{"formula": "TaV₂O₆", "sg": "Amm2, no. 38", "xc": "r2SCAN+U", "vibrational free energy at 50 K [meV per atom]": 71, "vibrational free energy at 100 K [meV per atom]": 70, "vibrational free energy at 200 K [meV per atom]": 63, "vibrational free energy at 298 K [meV per atom]": 49, "vibrational free energy at 600 K [meV per atom]": -29, "vibrational free energy at 1000 K [meV per atom]": -187}
{"formula": "Li₇NbO₆", "sg": "R3, no. 146", "xc": "r2SCAN meta-GGA", "vibrational free energy at 50 K [meV per atom]": 77, "vibrational free energy at 100 K [meV per atom]": 77, "vibrational free energy at 200 K [meV per atom]": 71, "vibrational free energy at 298 K [meV per atom]": 60, "vibrational free energy at 600 K [meV per atom]": -9, "vibrational free energy at 1000 K [meV per atom]": -154}
{"formula": "ordered Sr₀.₅Ca₀.₅Te₂", "sg": "P4/nbm, no. 125", "xc": "r2SCAN+rVV10", "vibrational free energy at 50 K [meV per atom]": 18, "vibrational free energy at 100 K [meV per atom]": 11, "vibrational free energy at 200 K [meV per atom]": -19, "vibrational free energy at 298 K [meV per atom]": -60, "vibrational free energy at 600 K [meV per atom]": -231, "vibrational free energy at 1000 K [meV per atom]": -517}
{"formula": "AgInTeSe", "sg": "Cc", "xc": "r2SCAN+rVV10", "vibrational free energy at 50 K [meV per atom]": 19, "vibrational free energy at 100 K [meV per atom]": 10, "vibrational free energy at 200 K [meV per atom]": -21, "vibrational free energy at 298 K [meV per atom]": -63, "vibrational free energy at 600 K [meV per atom]": -237, "vibrational free energy at 1000 K [meV per atom]": -527}
{"formula": "Ba₂H₃Br", "sg": "P3̄m1, no. 164", "xc": "r2SCAN meta-GGA", "vibrational free energy at 50 K [meV per atom]": 76, "vibrational free energy at 100 K [meV per atom]": 71, "vibrational free energy at 200 K [meV per atom]": 54, "vibrational free energy at 298 K [meV per atom]": 30, "vibrational free energy at 600 K [meV per atom]": -76, "vibrational free energy at 1000 K [meV per atom]": -270}
{"formula": "K₃PdH₅", "sg": "P4/mbm, no. 127", "xc": "r2SCAN meta-GGA", "vibrational free energy at 50 K [meV per atom]": 102, "vibrational free energy at 100 K [meV per atom]": 98, "vibrational free energy at 200 K [meV per atom]": 84, "vibrational free energy at 298 K [meV per atom]": 63, "vibrational free energy at 600 K [meV per atom]": -32, "vibrational free energy at 1000 K [meV per atom]": -207}
{"formula": "ErCoO₃", "sg": "Pnma, no. 62", "xc": "r2SCAN+U", "vibrational free energy at 50 K [meV per atom]": 71, "vibrational free energy at 100 K [meV per atom]": 70, "vibrational free energy at 200 K [meV per atom]": 62, "vibrational free energy at 298 K [meV per atom]": 48, "vibrational free energy at 600 K [meV per atom]": -32, "vibrational free energy at 1000 K [meV per atom]": -192}
{"formula": "CoFeF₄", "sg": "P2₁/c, no. 14", "xc": "r2SCAN+U", "vibrational free energy at 50 K [meV per atom]": 49, "vibrational free energy at 100 K [meV per atom]": 47, "vibrational free energy at 200 K [meV per atom]": 36, "vibrational free energy at 298 K [meV per atom]": 15, "vibrational free energy at 600 K [meV per atom]": -88, "vibrational free energy at 1000 K [meV per atom]": -282}